When ordered Sn$_{0.25}$Si$_{0.75}$C [#156] (under biaxial strain of +1.5% in the (0001) plane) is calculated with DFT-PBEsol, the lowest optical phonon at the zone centre (negative if imaginary) is 115.2 cm⁻¹ and the mean electronic relative permittivity is 7.912.

When a two-dimensional structure of CuF$_{2}$ is calculated with DFT-PBEsol, the calculated band gap is 0.0 eV.

When Sc$_{2}$TiO$_{5}$ [#36] is calculated with DFT-PBEsol, the lattice constant a is 3.833 Å, the lattice constant b is 10.11 Å, the lattice constant c is 10.19 Å, the density is 3.665 g/cm³ and the mean distance to the nearest neighbour is 1.956 Å.

We ran DFT-PBE on Ba2PtAuAs2 [P-6m2] (+1.5% biaxial strain in the (11-20) plane, other dimensions held) (remark: doubtful) and found that its energy relative to the unstrained cell is 4.601 meV/atom.

When LaRu$_{2}$BiO$_{6}$ [#155] is calculated with CHGNet 0.3.0 (machine-learned potential) (remark: without LO-TO splitting), the highest zone-center phonon is 389 cm⁻¹.

When Na$_{3}$YF$_{6}$ [#225] is calculated with DFT-PBEsol, the calculated band gap is 5.3 eV.

When Co$_{3}$Pd$_{2}$Ge$_{2}$Si$_{3}$ [#65] is calculated with SevenNet-l3i5 (machine-learned potential) (remark: without LO-TO splitting), the highest zone-center phonon is 464 cm⁻¹.

When La$_{2}$FeAlO$_{6}$ [#225] (at 12 GPa) is calculated with DFT-PBEsol (remark: doubtful: the cells may be in different spin or electronic states, so their differences needn't come from the stated change), the volume is 10 Å³ per atom.

We ran revTPSS on Cu$_{2}$ZnPbO$_{4}$ [#164] and found that its density of states within about 0.2 eV of the Fermi level is 0.581 states/eV per atom, its spin polarisation near the Fermi level is -40.48 % and its largest spin moment on one atom is 0.202 μB.

We ran DFT-PBEsol on Hf$_{2}$Zr$_{2}$CN$_{3}$ [#160] (+3% strain along [0001], no Poisson relaxation) and found that its density of states within about 0.2 eV of the Fermi level is 0.280 states/eV per atom, its energy relative to the unstrained cell is 14.34 meV/atom and its uniaxial stress, positive in tension is 13.02 GPa.

We ran rev-vdW-DF2 on ordered Sn$_{0.25}$Ge$_{0.75}$Se [#6] (+1.12% shear, axes [010] and [001]) and found that its hole mass (harmonic mean over directions) is 0.411 m_e, its energy relative to the unstrained cell is 0.088 meV/atom and its shear stress is 0.107 GPa.

When Cd$_{2}$HgF$_{6}$ [#71] (under biaxial strain of +1% in the (100) plane) is calculated with DFT (LDA), the energy relative to the unstrained cell is 0.982 meV/atom and the mean in-plane stress, positive in tension is 1.276 GPa.